formula	symmetry	functional	result
Cr₃Mn₃Ni₁₆Si₇	R3m	r²SCAN	principal EFG component Vzz at the Cr site 2.35 ×10²¹ V/m²; ηQ(Cr) 0.01; absolute value of the nuclear quadrupole coupling constant of chromium 8.51 MHz; highest NQR transition frequency for Cr 4.25 MHz; principal EFG component Vzz at the Mn site 2.81 ×10²¹ V/m²; ηQ(Mn) 0.00
NaLaP₂O₇	Pnma	r²SCAN	principal EFG component Vzz at the Na site -0.72 ×10²¹ V/m²; ηQ(Na) 0.23; absolute value of the nuclear quadrupole coupling constant of sodium 1.80 MHz; highest NQR transition frequency for Na 0.910 MHz; principal EFG component Vzz at the La site -9.68 ×10²¹ V/m²; ηQ(La) 0.01
La₂Au₆Al₃	R3̄c	r²SCAN	principal EFG component Vzz at the La site 6.69 ×10²¹ V/m²; ηQ(La) 0.00; absolute value of the nuclear quadrupole coupling constant of lanthanum 33.3 MHz; highest NQR transition frequency for La 7.14 MHz; principal EFG component Vzz at the Al site -1.17 ×10²¹ V/m²; ηQ(Al) 0.50
Ti₂IrPd	P4/mmm	r²SCAN	principal EFG component Vzz at the Ti site -1.01 ×10²¹ V/m²; ηQ(Ti) 0.89; absolute value of the nuclear quadrupole coupling constant of titanium 6.05 MHz; highest NQR transition frequency for Ti 1.19 MHz; principal EFG component Vzz at the Pd site 2.54 ×10²¹ V/m²; ηQ(Pd) 0.00
Sc4Rh3Pd	R-3m	r²SCAN	principal EFG component Vzz at the Pd site -0.48 ×10²¹ V/m²; ηQ(Pd) 0.00; absolute value of the nuclear quadrupole coupling constant of palladium 7.72 MHz; highest NQR transition frequency for Pd 2.32 MHz
Ba₂ZnSe₂F₂	P4̄m2	r²SCAN	principal EFG component Vzz at the Ba site -3.03 ×10²¹ V/m²; ηQ(Ba) 0.16; absolute value of the nuclear quadrupole coupling constant of barium 17.3 MHz; highest NQR transition frequency for Ba 8.68 MHz; principal EFG component Vzz at the Zn site 1.79 ×10²¹ V/m²; ηQ(Zn) 0.00
Pb₂OF₂	P4₂/nmc	r²SCAN	principal EFG component Vzz at the F site 1.80 ×10²¹ V/m²; ηQ(F) 0.37
Sc₈CoPd₂	C2/m	r²SCAN	principal EFG component Vzz at the Co site -3.21 ×10²¹ V/m²; ηQ(Co) 0.29; absolute value of the nuclear quadrupole coupling constant of cobalt 32.6 MHz; highest NQR transition frequency for Co 6.93 MHz; principal EFG component Vzz at the Pd site -7.75 ×10²¹ V/m²; ηQ(Pd) 0.47